{"compound": "Ga2SeS", "space_group": "No. 187", "system": "point defect Se_S^0, 72-atom simulation cell", "method": "PBE+D3(BJ)", "mean radial shift ⟨Δr⟩ of the defect's first neighbours (negative if inward) [angstrom]": 0.040, "largest atomic shift in the host crystal [angstrom]": 0.041}
{"compound": "lonsdaleite Ge(11-20)", "system": "12.0 Å film with H-terminated surfaces", "method": "WC", "remark": "doubtful: it includes the strain energy of another functional's geometry", "surface energy referenced to the bulk and molecular H2 [J m-2]": 0.269}